Pd2PtSn4 (C2/m, no. 12) by r2SCAN+SOC (remark: doubtful: it includes the strain energy of another functional's geometry) -> excess enthalpy over a mechanical mixture of C2/m Pd3Sn4 and C2/m Pt3Sn4 -26.92 meV per atom